Compound, System, Functional, Remark, Length of the shortest indium–oxygen bond [Å], Maximum bond distance r_max(In–O) [Å], r(In_surf–Cl_ads) [Å]
clean (111) facet of bixbyite-structured In2O3, "surface In atom (bonded to 5 O, and to Cl of the adsorbate; 0.8 Å below the adsorbate-free surface's top heavy atom; one of 2 alike) beside reacted SiH2Cl2 (split into ClH2Si (on O) and Cl (on In)), coverage 0.56 per nm²", r²SCAN+rVV10, other products may be lower, 2.13, 2.31, 2.71